Simulation summary

Task: estimate the r2SCAN+rVV10 result for the reaction O-H* + NiCp2 → O-Ni(C5H5)* + CpH (NiCp2 = bis(cyclopentadienyl)nickel) at a full inhibitor layer of (dimethylamino)trimethylsilane (bound by SiMe3(NMe2) + H* → SiC3H9* + C2H7N; 2.8 per nm²) on a-SiO2 (4.1 OH/nm²) (1.45 nm² cell) (remark: one patch of a glass that a learned potential made; the slab has a lower form).
Answer: Bader charge of the reacting O atom at the transition state -1.46 e, Bader charge of the reacting H atom at the transition state 0.46 e, Bader charge of the reacting Ni atom at the transition state 0.93 e and Bader charge of the reacting C atom at the transition state -0.20 e